formula & space group & system & measured & method & remark & theoretical band gap [eV] \\
\hline
SrLaO4 & C2/m & C2/m order with 54% unlike pairs & - & DFT-LDA & - & 0.0 \\
tetragonal Ba₃V₂O₇ & I4/mmm, tetragonal & - & - & HSE06 hybrid DFT & - & 0.0 \\
tetragonal Zr₄N₂O₅ & I4cm, tetragonal & -1% (110) biaxial strain & - & DD-r2SCANH & - & 3.9 \\
tetragonal U₂CoC₂ & I4/mmm, tetragonal & - & - & MGGAC & - & 0.0 \\
chalcopyrite cadmium germanium diphosphide & I4̄2d, tetragonal & +1.6% (110) biaxial strain & unstrained CdGeP2 (I-42d): band gap 1.8 eV (0 K) & DFT (PBEsol) & - & 0.7 \\
monoclinic TlInCl₆ & C2, monoclinic & -1.2% (001) biaxial strain & - & HSE06+D3 & - & 3.8 \\
cubic RuIr₃ & Pm3̄m, cubic & fixed ZrIr₃ cell & - & DFT (PBEsol) & - & 0.0 \\
tetragonal Ti₄CoCu₈Al₃ & P4/mmm, tetragonal & -1.6% (001) biaxial strain & - & HSE06 hybrid DFT & - & 0.0 \\
tetragonal Cd₂Zn₃Se₅ & I4̄m2, tetragonal & under biaxial strain of +3.6% in the (001) plane, other dimensions fixed & - & DFT (PBEsol) & - & 0.6 \\
octafluoronaphthalene (C₁₀F₈) & - & - & - & rVV10 & - & 2.9 \\
Ga2Al8P4Sb5As & C2 & -1% biaxial strain in the (001) plane & - & DFT (PBEsol) & - & 0.6 \\
orthorhombic Ba₂HfZrF₁₂ & C222, orthorhombic & - & - & PBE0-1/3 & - & 10.7 \\
triclinic C₆H₆In₂F₂O₄ & P1̄, triclinic & at 1 GPa & - & HSE06+D3 & - & 4.4 \\
monoclinic Ga₃BN₃P & Cm, monoclinic & at 6 GPa & - & HSE06 hybrid DFT & doubtful & 0.5 \\
orthorhombic Y₄CdAuZn₂ & Pmm2, orthorhombic & under biaxial strain of +2.25% in the (100) plane, other dimensions fixed & - & DFT (PBEsol) & - & 0.0 \\
cubic Cs₃SO₄Cl & P4̄3m, cubic & - & - & MGGAC & - & 5.0 \\